Simulation summary

CaCdGe2As4 [P1] was studied in PBEsol, where its formation enthalpy equals -0.22 eV atom⁻¹.

Mg2Au2Ga [Immm] (+3% biaxial strain in the (010) plane) was studied in BLYP (remark: doubtful: it relaxed to a cell whose proportions differ from the given one's by over 8%), where its volume per atom equals 20.9 Å³ per atom.

Within r2SCAN, Pd4Ag5 [C2/m] (-1.5% biaxial strain in the (001) plane) is found to have a maximum first-shell Ag–neighbour separation r_max of 2.879 Å and an out-of-plane strain normal to (001) of 1.845 %.

Au6Ta7 [#166] was studied in N12, where its N(E) within ~0.4 eV of EF equals 0.816 states/eV per atom.